DFT results

GGA-PBEsol predicts that the (11-20) surface of SrZn2Sb2 (P-3m1) (4.5 Å film) has an IP of 4.27 eV.
r²SCAN+rVV10 predicts that Te substituting for Sb in MgAgSb (I-4m2) (under +1.2% of biaxial strain in the (001) plane, 1 in 8) has a near-Fermi-level density of states (DOS, window half-width ≈ 0.4 eV) of 0.138 states/eV per atom.
GGA-PBEsol predicts that a (010)-oriented In2GaAs2Sb surface (No. 44) (6.4 Å thin film) has an IP of 4.52 eV.
r²SCAN+rVV10 predicts that the (010) surface of SnGeSb2Te5 (Cm) (6.1 Å film) has a calculated direct band gap of 0.733 eV.
GGA-PBEsol gives the Vac_C[0] defect (site 2 of 2) in Si6C5Ge (No. 157) (36 atoms per supercell, pure elements as reference) (remark: doubtful: it includes the strain energy of another functional's geometry) a formation energy E_f of 2.68 eV.
LDA predicts that the (100) surface of SnSi5 (I-4m2) (4.0 Å film, hydrogen-capped) has an electron affinity of 3.36 eV.
revTPSS gives a (111)-oriented Si surface (H-capped slab of thickness 15.8 Å) an electron affinity of 3.92 eV.
GGA-PBE predicts that Cu3VSeS3 (No. 160) has an orientationally averaged effective hole mass (harmonic average) of 0.702 m₀, a Voigt–Reuss–Hill shear modulus of 24.12 GPa, an isotropic Young's modulus in the Voigt–Reuss–Hill (VRH) scheme of 60.35 GPa, a highest phonon frequency at q = 0 for the cell used in the calculation of 430.6 cm⁻¹, an energy of mixing ΔE_mix (reference states: Cu3VS4 and Cu3VSe4, both in space group P-43m) of -1.643 meV atom⁻¹ and a νH of 0.251.
In experiments on undoped ZrO2 (tetragonal, P42/nmc), the band gap is 5.8 eV. rSCAN predicts that the Zr_i[0] defect in tetragonal ZrO2 (24 atoms per supercell) has a calculated largest energy gap near the Fermi level of 2.272 eV and a calculated occupied-unoccupied gap of 1.435 eV.
r²SCAN predicts that a (100)-oriented TaMo2 surface (No. 69) (4.8 Å thin film) has an E_vac − EF of 3.95 eV.
GGA-PBEsol gives a (11-20)-oriented CdZnSeTe surface (No. 156) (8.6 Å thin film) an electron affinity of 3.89 eV.
GGA-PBE gives a (10-10)-oriented CuNiTe2 surface (No. 164) (10.8 Å thin film) a near-Fermi-level density of states (DOS, window half-width ≈ 0.2 eV) of 0.605 states/eV per atom.
rVV10 predicts that NbZr3O8 (No. 25) (remark: doubtful) has a near-Fermi-level density of states (DOS, window half-width ≈ 0.4 eV) of 0.299 states/eV per atom.
LDA gives a sheet of In2SeS (R3m) (4 layers) an energy of cleavage of 0.25 J/m2.
GGA-PBEsol gives Cs2MgCdBr6 (No. 164) an effective mass of electrons of 0.41 m₀.
HSE06@PBE gives a (001)-oriented SnGeO4 surface (No. 14) (7.6 Å thin film) a calculated E_gap of 2.59 eV.